Q: What does B3LYP-D4/C-PCM with no outer waters give for Ti(C7H4O3)(OH)4²⁻ (aq) (octahedral, singlet, ligand bound by 1 carboxyl O and 1 phenolic O; ligand, in any protonation state: salicylate)?
A: The Ti–O bond length to the phenolic donor is 1.971 Å, the Ti–O(carboxyl) distance is 2.085 Å, the length of the shortest Ti–OH bond is 1.925 Å and the d_max(Ti–OH) is 1.949 Å.